r2SCAN+rVV10//rev-vdW-DF2 gives the reaction CH₂CHO* + O* → CH₂CO* + OH* on the Ru(0001) surface (remark: not checked against measurements) an energy change of the surface reaction, each species adsorbed on its own of 0.49 eV.